m-Hf0.5Zr0.5O2 (-111) slab in vacuum (P21/c, 6 cation layers), Hf and Zr in alternate planes, bare, doped with 1 Ca for Hf and 1 O vacancy per 44 Å² cell, dopants in the outermost cation layer
functional: LDA on r2SCAN+rVV10 geometries
remark: not checked against measurements
ΔE_sol per Ca, B1 CaO → m-HfO2: -0.615 eV per Ca
doping-induced shift of the dopant-side vacuum level relative to the far-side vacuum level: -0.82 eV